First-principles data

Formula & Space group & Case & Functional & Result \\
\hline
Ca$_2$LaIn$_9$ & #123 & Mg$_\text{Ca}$, on 1 of 4 sublattice sites & DFT-r2SCAN & near-Fermi-level density of states (DOS, window half-width ≈ 0.4 eV) 0.459 states/eV per atom \\
YSc$_2$O$_4$ & #63 & - & HSEsol & near-Fermi-level density of states (DOS, window half-width ≈ 0.4 eV) 0.123 states/eV per atom \\
D03 Fe$_3$Ga & #225 & Ru$_\text{Fe}$ (next to 8 Fe), on 1 of 24 sublattice sites & DFT-r2SCAN & near-Fermi-level density of states (DOS, window half-width ≈ 0.4 eV) 0.749 states/eV per atom; spin polarisation in the vicinity of the Fermi level -55.70 %; total magnetic moment per cell 60.81 μ_B; maximum local spin moment 2.764 μ_B \\
Be$_{12}$Fe & #139 & - & DFT (LDA) & near-Fermi-level density of states (DOS, window half-width ≈ 0.4 eV) 0.213 states/eV per atom \\